Computed values

## niobium iron silicide (NbFeSi) in Pnma
DFT-r2SCAN results
magnetic moment per atom: 0.00 μB per atom

## yttrium nickel phosphide (YNi2P2) in I4/mmm
DFT-r2SCAN results
formation energy per atom: -1.09 eV/atom

## AsCdSb7 in Cm
r²SCAN+rVV10 results
atomic volume: 29.1 Å3/atom

## K2TlSbS3 in Cm
at 0 K, r²SCAN+rVV10 results
largest clamped electro-optic coefficient: 7.66 pm/V
clamped n³r along the optimal direction: 87.0 pm/V
max. n³r^S/ε (ε parallel to the field): 8.78 pm/V

## potassium magnesium titanium oxide (K2MgTiO4) in P2/m
DFT-HSE06 results
optical dielectric constant: 3.56
frequency of the lowest Γ-point optical mode: -169 cm⁻¹
max. Gamma-point phonon frequency (incl. LO/TO splitting): 716 cm⁻¹

## AsRhS in P213
DFT-r2SCAN results
atomic volume: 16.3 Å3/atom

## calcium iridium arsenide (CaIrAs) in P213
r²SCAN+rVV10 results
magnetic moment per atom: 0.00 μB per atom

## Br2CsF in Pmc21
DFT-r2SCAN results
volumetric mass density: 4.07 g/cc
energy relative to competing phases: 9 meV per atom
atomization energy per atom: 2.54 eV/atom

## Bi2I5LaTe2 in C2/m
HSE06+D3 results
magnetic moment per atom: 0.00 μB per atom

## Cl6TeZn4 in P63mc
r²SCAN+rVV10 results
volumetric mass density: 2.88 g/cc
energy relative to competing phases: 45 meV per atom
atomization energy per atom: 2.77 eV/atom

## GeO6Sb2 in P312, nonmagnetic calculation
r²SCAN+rVV10 results
volumetric mass density: 6.21 g/cc
atomization energy per atom: 4.55 eV/atom

## B2F7Ga in P1
r²SCAN+rVV10 results
formation energy per atom: -2.78 eV/atom

## AcRu2In2B in P4/mmm
DFT-r2SCAN results
volumetric mass density: 9.55 g/cc
energy relative to competing phases: 37 meV per atom
atomization energy per atom: 4.94 eV/atom
DOS(EF): 0.26 per eV per atom

## rubidium copper tantalum sulfide (RbCu2TaS4) in Ama2
DFT-r2SCAN results
volumetric mass density: 4.43 g/cc
energy relative to competing phases: -16 meV per atom
atomization energy per atom: 4.57 eV/atom

## Hg2W2TeSe3 in P3m1
HSE06 with spin-orbit coupling results
difference between the direct and fundamental band gaps (HSE06+SOC): 0.24 eV
HSE06 band gap reduction due to spin-orbit coupling: 0.25 eV

## Hg2IP in I-42d
r²SCAN+rVV10 results
atomic volume: 32.1 Å3/atom